DFT results

r2SCAN+rVV10 run on clean (111) surface of germanium in its 2×2 adatom reconstruction, reaction GeH3SiH3(g) → GeH2SiH3* + H* (dissociative adsorption; GeH2SiH3 goes to the Ge rest atom and H to the Ge adatom) at an adatom and the nearest rest atom (bare Ge and bare Ge), surface supercell of 1.66 nm² finished: Ge-Ge internuclear distance across the new bond in the optimized product structure = 2.43 Å, new H-Ge bond length in the product = 1.56 Å